Ta_Al in α-aluminum oxide in R-3c, #167 (charge -3, spin 1/2, about C1 symmetry, nucleus: Ta with 6 O at 2.10 to 2.24 Å, part of the defect and with the most spin) was studied in hybrid DFT (HSE06) (remark: transition-metal guests' couplings missed their lab check; this charge is never the stable one; much of the isotropic part may be the PAW potential's error; the PAW potential made test molecules' isotropic parts too large; the orbital term is left out, and may be large; the isotropic part lacks core polarization; in a test radical the isotropic part was over 25% off the all-electron value), where its ¹⁸¹Ta isotropic hyperfine constant a equals -185 MHz. Within hybrid DFT (HSE06), Ta_Si in zinc-blende GeSi (an ordered alloy, charge -1, spin 1, about Td symmetry, nucleus: Ta with 4 Ge at 2.52 Å, part of the defect and with the most spin) (remark: transition-metal guests' couplings missed their lab check; much of the isotropic part may be the PAW potential's error; the PAW potential made test molecules' isotropic parts too large; the orbital term is left out, and may be large; the isotropic part lacks core polarization; in a test radical the isotropic part was over 25% off the all-electron value) is found to have a ¹⁸¹Ta isotropic hyperfine constant a of -105 MHz. Ta_Hf in HfZrO4 (HZO) in Pc, #7 (polar orthorhombic phase, Hf and Zr in alternate (001) planes, charge -1, spin 1, about C1 symmetry, nucleus: Ta with 7 O at 2.11 to 2.30 Å, part of the defect and with the most spin) was studied in DD-PBE0 on HSE06 geometries (remark: transition-metal guests' couplings missed their lab check; much of the isotropic part may be the PAW potential's error; the PAW potential made test molecules' isotropic parts too large; the orbital term is left out, and may be large; the isotropic part lacks core polarization), where its ¹⁸¹Ta isotropic hyperfine constant a equals -485 MHz. A nearest-neighbor Ge_Zr–Ta_Zr pair in baddeleyite (zirconium dioxide) (charge 0, spin 1/2, about C1 symmetry, nucleus: Ta with 7 O at 1.96 to 2.25 Å, part of the defect, 3.89 Å from the atom with the most spin) was studied in DD-PBE0 on HSE06 geometries (remark: transition-metal guests' couplings missed their lab check; this charge is never the stable one; the PAW potential made test molecules' isotropic parts too large; the isotropic part lacks core polarization), where its ¹⁸¹Ta isotropic hyperfine constant a equals -11.9 MHz.